Simulation summary

Compound, System, Functional, Remark, Result
the reaction CH3CH2CH* → CH3CH2C* + H* on Si-terminated NiSi2(111), -, rev-vdW-DF2, not checked against measurements, ΔEr (each adsorbed species calculated separately) 0.56 eV
*AlH₂I → *AlH₂ + *I over Mo(110), -, rev-vdW-DF2, this method puts whole depositions too far uphill; a bond is so stretched that an adsorbate may be little more than its pieces, ΔEr (each adsorbed species calculated separately) -0.20 eV
the reaction Al(CH3CH(CH2)CH3)2(Cp)* → Al(CH3CH(CH2)CH3)(Cp)* + CH3CH(CH2)CH3* on Al/Co-terminated CoAl(110), -, RPBE//rev-vdW-DF2, this method puts whole depositions too far uphill; the program warned about an electronic state, ΔEr (each adsorbed species calculated separately) -0.74 eV
reaction Ta((CH3)3CN)(N(CH3)2)3* → Ta((CH3)3CN)(CH3NCH2)(N(CH3)2)2* + H* on Si-terminated TaSi2(10-12), -, RPBE//rev-vdW-DF2, this method puts whole depositions too far uphill, ΔEr (each adsorbed species calculated separately) 0.03 eV
cyclo[CH(O)CHCH₂CHCHCH](ads) + O(ads) → cyclo[CCH(O)CHCHCHCH₂](ads) + OH(ads) on Rh(211), -, RPBE//rev-vdW-DF2, not checked against measurements, ΔEr (each adsorbed species calculated separately) 0.13 eV
*SiI₂N(CH₃)₂ → *N(CH₃)₂ + *SiI₂ on the Si-terminated (110) facet of Mo₃Si, -, RPBE//rev-vdW-DF2, not checked against measurements, ΔEr (each adsorbed species calculated separately) 0.49 eV
"W (110), bare", "reaction MoCl5 → MoCl4* + Cl* at a full inhibitor layer of tris(dimethylamino)(methyl)silane (bound by SiMe(NMe2)3 → SiC5H15N2* + C2H6N*; 1.3 per nm²), less one molecule per cell,, cell footprint 1.48 nm²", r2SCAN+rVV10, not checked against measurements; other bonds change too, energy change of reaction from isolated reactants to adsorbed products -7.21 eV
dissociative splitting of P2(ads) to 2 P(ads) over Al-terminated Al₃Ti (110), -, RPBE//rev-vdW-DF2, not checked against measurements, ΔEr (each adsorbed species calculated separately) 0.20 eV
splitting of chemisorbed Mo(OH) into adsorbed MoO and a hydrogen adatom on Si-terminated MoSi₂(112) with the tetragonal structure, -, optB88-vdW//rev-vdW-DF2, this method puts whole depositions too far uphill, ΔEr (each adsorbed species calculated separately) -0.39 eV
the reaction CO* → C* + O* on Si-terminated CoSi2(111) precovered with 3.6 CO per nm², 1.12 nm² cell, rev-vdW-DF2, not checked against measurements, ΔEr (each adsorbed species calculated separately) 1.62 eV
the reaction CH2NCH* → CH2NC* + H* on Ni/Si-terminated NiSi(111), -, optB88-vdW//rev-vdW-DF2, not checked against measurements, ΔEr (each adsorbed species calculated separately) 0.12 eV
dissociation of adsorbed CH₂C into adsorbed CHC and H on the Co/Si-terminated CoSi(100) surface, -, r2SCAN+rVV10//rev-vdW-DF2, not checked against measurements; the slab's lower magnetic state isn't used, ΔEr (each adsorbed species calculated separately) 0.64 eV
the reaction Ta(CH3)3Cl* → Ta(CH3)2Cl* + CH3* on N-terminated ε-TaN(10-11), -, optB88-vdW//rev-vdW-DF2, this method puts whole depositions too far uphill, ΔEr (each adsorbed species calculated separately) -0.52 eV
H-terminated Si(001)-(2×1) except at the reaction site, "reaction Cl* + H* → HCl(g) (recombinative desorption; both atoms leave one Ge atom) with both atoms from the first of two neighbouring top atoms that aren't dimerised (GeH-Cl and GeH-H), cell cross-section 2.36 nm² parallel to the surface", ωB97M-V//r2SCAN+rVV10 with a CCSD(T) cluster correction, not checked against measurements, energy of reaction to the separated products 1.60 eV; energy of reaction to the adsorbed products (desorption not included) 1.41 eV; energy required to desorb the gaseous product 0.20 eV
decomposition of adsorbed Al(N(CH₃)₂)3I to adsorbed Al(N(CH₃)₂)2I and adsorbed N(CH₃)₂ on Al₃Sc(111) terminated by both Al and Sc, -, RPBE//rev-vdW-DF2, this method puts whole depositions too far uphill, ΔEr (each adsorbed species calculated separately) -0.37 eV
reaction of surface-bound MoO₂Cl₂ with one hydrogen adatom that leaves MoO₂Cl and HCl adsorbed on the Mo/N-terminated (001) face of beta-phase Mo₂N, -, rev-vdW-DF2, this method puts whole depositions too far uphill, ΔEr (each adsorbed species calculated separately) 2.33 eV
the reaction C2H2* → CHC* + H* on Al/Ir-terminated IrAl(110), -, optB88-vdW//rev-vdW-DF2, not checked against measurements, ΔEr (each adsorbed species calculated separately) 0.55 eV
the reaction CH2C(O)CHCO* + O* → CHC(O)CHCO* + OH* on Ru(10-11), -, r2SCAN+rVV10//rev-vdW-DF2, not checked against measurements, ΔEr (each adsorbed species calculated separately) 0.71 eV
amorphous Al2O3 with 7.2 OH per nm², "reaction O-H* + MoO2Cl2 → O-MoO2Cl* + HCl at a full inhibitor layer of butylamine (bound by BuNH2 + OH* → C4H10N* + H2O; 3.6 per nm²), less one molecule per cell,, 1.11 nm² cell", optB88-vdW//r2SCAN+rVV10, not checked against measurements; one patch of a glass that a learned potential made; the separated products may be too high; the slab has a lower form, "reaction energy to the fully separated products, referenced to the separated reactants -0.40 eV"
bare wurtzite ZnO(10-10), "etch step HCl(g) → Cl (on 1 Zn) + H (on 1 O) (HCl splitting its H-Cl bond, starting over Zn and O), 1.34 nm² cell", r2SCAN+rVV10, not checked against measurements, "reaction energy from separated reactants to product -2.08 eV; energy of the same dissociation (from the separated reactants to its lowest product found, which may be bonded otherwise than in the equation) -2.23 eV"
splitting of adsorbed SiH₂N(CH₃)₂ into adsorbed SiHN(CH₃)₂ and one hydrogen adatom on the silicon-terminated (210) face of TiSi (axis lengths b < c < a), -, RPBE//rev-vdW-DF2, not checked against measurements, ΔEr (each adsorbed species calculated separately) 0.14 eV
the reaction Al(acac)(CH3)* → Al(CH3)* + acac* on Cu(111), acac: acetylacetonate, rev-vdW-DF2, this method puts whole depositions too far uphill, ΔEr (each adsorbed species calculated separately) 1.95 eV
bare GaN(10-10), "reaction Ge (adatom) + Ga (top layer) → Ge (top layer) + Ga (adatom) (an adatom's exchange into the top layer), cell cross-section 1.32 nm² parallel to the surface", HSE06-D3(BJ)//r2SCAN+rVV10, not checked against measurements, "reaction energy, E(products) − E(reactants) -0.52 eV"
a-HfO₂ with an OH site density of 6.7 sites/nm², "reaction O-H* + HfCpCl3 → O-HfCl3* + CpH (HfCpCl3 = trichloro(cyclopentadienyl)hafnium) at a full inhibitor layer of bis(dimethylamino)dimethylsilane (bound by SiMe2(NMe2)2 + H* → SiC4H12N* + C2H7N; 1.7 per nm²), less one molecule per cell,, cell footprint 1.19 nm²", HSE06-D3(BJ)//r2SCAN+rVV10, not checked against measurements; one patch of a glass that a learned potential made; other bonds change too, "reaction energy to the fully separated products, referenced to the separated reactants -0.86 eV"